First-principles data

LiMn3O2(BO3) (space group Pm) by r2SCAN+U -> net magnetic moment 0.00 μB per atom
LiBaNbO4 (space group Cc, no. 9) by DFT-PBE -> net magnetic moment 0.00 μB per atom
Cu4SnS5 (space group I-4, no. 82) by DFT-PBEsol -> net magnetic moment 0.00 μB per atom
CaPbN2 (space group R-3m, no. 166) by DFT-r2SCAN -> net magnetic moment 0.00 μB per atom